Calculated properties

[DFT-PBEsol] VTaNb₂Ge₂ (Immm): lowest optical phonon at the zone centre (negative if imaginary) = 96.51 cm⁻¹
[DFT-PBEsol] Ru₂CaBSi₂ (P4/mmm): lowest optical phonon at the zone centre (negative if imaginary) = -44.40 cm⁻¹
[MACE-MPA-0 (machine-learned potential)] AlAgCoTa (F4̄3m): lowest optical phonon at the zone centre (negative if imaginary) = 79.16 cm⁻¹
[PET-OMat-S (machine-learned potential)] Al₅Co₄Ir (P4/mmm): lowest optical phonon at the zone centre (negative if imaginary) = 83.71 cm⁻¹
[SevenNet-0 (machine-learned potential)] Sc₂Ca₂O₅ (P4/mmm): lowest optical phonon at the zone centre (negative if imaginary) = -138.1 cm⁻¹
[rVV10] Ga₃Co₄Mg (P4/mmm): lowest optical phonon at the zone centre (negative if imaginary) = 124.3 cm⁻¹
[rVV10] C₂₈H₁₈N₂O₂ (P2₁/c), at a pressure of 1.5 GPa: lowest optical phonon at the zone centre (negative if imaginary) = 22.66 cm⁻¹
[DFT-PBEsol] Rh₄SrP₃ (P4/mmm): lowest optical phonon at the zone centre (negative if imaginary) = 76.39 cm⁻¹
[PET-OMat-S (machine-learned potential)] Li7Cu (Pmmm) (remark: doubtful: it relaxed to a cell whose proportions differ from the given one's by over 8%): lowest optical phonon at the zone centre (negative if imaginary) = 28.83 cm⁻¹
[HISS] TiMgBr₆ (R3̄): lowest optical phonon at the zone centre (negative if imaginary) = 63.66 cm⁻¹
[SevenNet-0 (machine-learned potential)] KNaCu2C4 (P4/mmm): lowest optical phonon at the zone centre (negative if imaginary) = 21.47 cm⁻¹
[PET-OMAD-S+D3(BJ) (machine-learned potential)] SnHf₄S₇Se₃ (P3m1): lowest optical phonon at the zone centre (negative if imaginary) = 17.26 cm⁻¹
[DFT-PBEsol] GaRu₃Cr₂ (P4/mmm): lowest optical phonon at the zone centre (negative if imaginary) = 125.7 cm⁻¹
[PET-OMAD-S (machine-learned potential)] Sn₃YN₄ (P6₃/mmc): lowest optical phonon at the zone centre (negative if imaginary) = -56.09 cm⁻¹
[PET-OMat-S (machine-learned potential)] Tl₄AsP₃S₈Se₈ (C2): lowest optical phonon at the zone centre (negative if imaginary) = 26.33 cm⁻¹
[MACE-MPA-0 (machine-learned potential)] CeRu2BP (Cmcm): lowest optical phonon at the zone centre (negative if imaginary) = 83.16 cm⁻¹
[EAM (force field)] Cu₂Ag₅ (I4/mmm): lowest optical phonon at the zone centre (negative if imaginary) = 54.15 cm⁻¹
[DFT-PBEsol] Hg₂ZnMgTe₄ (I4̄2m): lowest optical phonon at the zone centre (negative if imaginary) = 27.65 cm⁻¹
[MACE-MPA-0 (machine-learned potential)] NiPtMoNb (Pmmm): lowest optical phonon at the zone centre (negative if imaginary) = 101.9 cm⁻¹
[DFT-PBEsol] Cr₂MoVC₂ (Pm): lowest optical phonon at the zone centre (negative if imaginary) = 167.2 cm⁻¹
[vdW-DF-C09] PdKCsSi₂ (P6̄m2): lowest optical phonon at the zone centre (negative if imaginary) = 25.23 cm⁻¹
[MACE-MPA-0 (machine-learned potential)] PbAl₂MnO₆ (R3) (remark: not the ground state): lowest optical phonon at the zone centre (negative if imaginary) = 88.63 cm⁻¹
[PET-OMAD-S (machine-learned potential)] Nb₃C₂N (Immm): lowest optical phonon at the zone centre (negative if imaginary) = 54.91 cm⁻¹
[GFN1-xTB (tight binding)] Ti3HfC4 (Cmmm): lowest optical phonon at the zone centre (negative if imaginary) = 154.3 cm⁻¹